Compound & System & Method & Remark & Net Bader charge on the adsorbate [e] & Work function change on adsorption (one adsorbate per 1.49 nm²) [eV] & Highest harmonic wavenumber of the adsorbate [cm-1] \\
\hline
Ni(tmeda)(C2H5)Cl adsorbed on Al-terminated NiAl(100) & tmeda: tetramethylethylenediamine & rev-vdW-DF2 & a bond is so stretched that an adsorbate may be little more than its pieces; a pose with a barely broken bond is lower; some starts fell apart, so it may be short-lived & -1.34 & -1.16 & 3094 \\